Computed values

| formula | space group | system | method | distance between Mg and its nearest neighbor Te in the -1 charge state [Å] | off-center displacement of Mg (charge state -1) [Å] |
|---|---|---|---|---|---|
| BiSbTe₃ | No. 10 | Mg_Bi defect, ordered alloy | DD-RSH-CAM | 2.92 | 0.10 |